Simulation summary

With r2SCAN+rVV10, we obtain for a single Ta adatom at a close-packed step of Mo(110) (remark: the slab's magnetism may be an artefact) a distance to the nearest Mo atom (at the step's foot) of 2.48 Å, a Bader charge (at the step's foot) of 0.27 e and a magnitude of its Hirshfeld spin moment (at the step's foot) of 0.01 μB.